K2InH5 [P4/mmm]
functional: PBEsol
Debye temperature ΘD from the average sound velocity: 270.9 K

CaGe2S3 [P-3m1]
functional: HISS
Debye temperature ΘD from the average sound velocity: 427.2 K

TaAu3 [Pmmn]
functional: PBEsol
Debye temperature ΘD from the average sound velocity: 247.8 K

Pd2CuSn [P4/mmm]
functional: optB88-vdW
Debye temperature ΘD from the average sound velocity: 266.9 K

Pt3In [I4/mmm]
functional: r2SCAN
Debye temperature ΘD from the average sound velocity: 226.5 K
experiment: Pt3In (Cu3Au type, Pm-3m): Debye temperature 272 K (calorimetric, extrapolated to 0 K)

Y2OsNiGe4 [Amm2]
functional: r2SCAN
Debye temperature ΘD from the average sound velocity: 224.4 K

CrSn2TaO8 [Immm]
functional: PBEsol
Debye temperature ΘD from the average sound velocity: 540.1 K

SrSnSe2 [Pmc21]
functional: MACE-MPA-0 (machine-learned potential)
Debye temperature ΘD from the average sound velocity: 195.2 K